Calculated properties

formula; symmetry; case; method; remark; result
bond scission of adsorbed CH₃CHCH₂ that gives CH₃CHCH* and H* on ruthenium (10-11); -; -; r2SCAN+rVV10//rev-vdW-DF2; not checked against measurements; reaction energy (each species adsorbed separately) -0.41 eV
product complex of the gas-phase silylation NiCp2 + SiH4 → Ni(SiH3)Cp + CpH; -; spin multiplicity 3; ωB97X-D3(BJ); -; "H-C distance (bond that the reaction forms) 1.10 Å; H-C Mayer bond order (bond that the reaction forms) 0.91"
Os; P6₃/mmc; slip by 1/3[1-100] on (0001); DFT (r2SCAN); not checked against measurements; "unstable stacking fault energy (relaxed only along the normal) 1365 mJ/m²; fraction of the slip at the energy's maximum (relaxed only along the normal) 0.55; greatest restoring stress (relaxed only along the normal) 25.64 GPa; fault energy after the whole slip (relaxed only along the normal) 825 mJ/m²"
clean InN(10-10); -; reaction Zn (adatom) + In (top layer) → Zn (top layer) + In (adatom) (an adatom's exchange into the top layer), 1.61 nm² cell; transition-state theory on r2SCAN+rVV10; not checked against measurements; "log10 of the rate constant of crossing the barrier in s⁻¹ (400 °C) 6.2; log10 of the rate constant of crossing the barrier in s⁻¹ (550 °C) 7.4; log10 of the rate constant of crossing the barrier in s⁻¹ (700 °C) 8.3"
gas-phase reaction InH2(OMe) → InH3 + HCHO; -; -; PBE0-D3(BJ); -; "magnitude of the transition state's imaginary frequency 418 cm-1; C-H distance in the transition state (breaking bond) 1.870 Å; In-O distance in the transition state (breaking bond) 2.340 Å; In-H distance in the transition state (forming bond) 1.829 Å"
wurtzite-type AlN with zinc substituted on 16.7% and silicon on 16.7% of the cation sites; -; (0001) epitaxial film, 0% biaxial strain, alloy modeled by one Al₃₂Zn₈Si₈N₄₈ SQS; DFT (PBEsol); not checked against measurements; "lattice constant a 3.105 Å; lattice constant c 5.007 Å"
a-HfO₂ slab with 6.7 surface OH per nm²; -; "reaction O-H* + HfCl4 → O-HfCl3* + HCl at a full inhibitor layer of 3-hexyne (bound by hexyne + H* → C6H11*; 2.5 per nm²), 1.19 nm² slab cell, gas phase at 10 Pa"; transition-state theory on rev-vdW-DF2//r2SCAN+rVV10; "not checked against measurements; includes a rearrangement of the surface; one patch of a glass that a learned potential made; with estimated vibrations"; "log10 of the net rate per site in s⁻¹, ignoring competing reactions (150 °C) 0.2; log10 of the net rate per site in s⁻¹, ignoring competing reactions (250 °C) 0.1; log10 of the net rate per site in s⁻¹, ignoring competing reactions (350 °C) 0.1"
antipolar orthorhombic (Pbca) ZrO₂ doped with 6.25 cat.% Sm, charge-compensated by oxygen vacancies on 1.56% of the O sites; -; no applied stress, one SQS realization with cell contents Zr₃₀Sm₂O₆₃; r2SCAN+rVV10; -; "mean Bader charge of Sm 2.19 e; mean Bader charge of Zr 2.69 e; mean Bader charge of O -1.35 e"
a-Ga-Zn-O (cation ratio Ga:Zn = 5:1); -; "Zn atom (neighbours O at 1.93, 1.94 and 1.97 Å; nearest metal Ga at 2.95 Å; 2.34 Å from the defect) at an O vacancy (charge +1; the missing O was bonded to 2 Ga and 1 Zn; nearest metals Ga at 1.5 Å, Zn at 2.3 Å, Ga at 2.4 Å, Ga at 3.0 Å and Zn at 3.5 Å)"; HSE06 on r2SCAN geometries; "a learned potential made the glass; this form is never the stable one in HSE06"; "net s spin on the atom (in its PAW sphere) 0.007 electrons; net p spin on the atom (in its PAW sphere) 0.011 electrons; net d spin on the atom (in its PAW sphere) 0.005 electrons"
free-standing rutile (P42/mnm) TiO₂(001) slab with 10 cation layers; -; (2×2) surface cell of 84 Å², 4 H₂O adsorbed per side; r2SCAN+rVV10; "not checked against measurements; sensitive to the arrangement of H; the k-mesh can miss a band edge"; electron affinity (from the bulk band edge, mean of both faces) 4.38 eV
amorphous In-Ga-Zn oxide (In:Ga:Zn = 1:1:4); -; "O atom (bonded to 4 Zn; 3.27 Å from the defect) at interstitial H (charge -1; as a hydroxyl; nearest metals Zn at 2.2 Å, Zn at 2.3 Å, In at 2.5 Å, Zn at 2.7 Å and Zn at 2.9 Å)"; HSE06 on r2SCAN geometries; "such values missed their lab check; a learned potential made the glass; metals trap two of the electrons, and in HSE06 such forms are almost never as stable as charge +1; includes a lasting rearrangement of the glass"; quadrupole coupling C_Q of ¹⁷O -1.42 MHz
subsurface interstitial O under the Si-terminated tetragonal WSi2(112) surface; -; 1.2 O atoms/nm², most stable site up to 2.15 Å deep; rev-vdW-DF2; a host atom moved far off its site; "height of O above the clean surface's top atoms -0.80 Å; distance from O to the nearest Si 1.78 Å; distance from O to the nearest W 2.22 Å; Bader charge of O -1.37 e"